First-principles data

We ran LAK on r²SCAN geometries on an O atom (bonded to 2 In and 1 Zn; 3.15 Å from the defect) at an O vacancy (charge +2; the missing O was bonded to 3 In and 1 Ga; nearest metals In at 1.7 Å, Ga at 2.5 Å, In at 2.5 Å, In at 2.6 Å and Zn at 3.0 Å) in a-InGaZnO4 at a low density of 5.53 g/cm³ (remark: such values missed their lab check; a learned potential made the glass; includes a lasting rearrangement of the glass) and found that its ¹⁷O NMR quadrupolar coupling parameter C_Q is 3.36 MHz.